Simulation summary

Compound & Symmetry & Theory & Remark & Enthalpy of mixing ΔH$_{mix}$ from the I-4m2 end members Mg$_{2}$Cd$_{3}$Te$_{5}$ and Mg$_{2}$Hg$_{3}$Te$_{5}$ [meV atom⁻¹] \\
\hline
Mg$_{4}$CdHg$_{5}$Te$_{10}$ & C2, no. 5 & HSE06 & - & 0.871 \\
Mg$_{2}$CdHg$_{2}$Te$_{5}$ & C222, no. 21 & vdW-DF-cx & doubtful: it includes the strain energy of another functional's geometry & -0.989 \\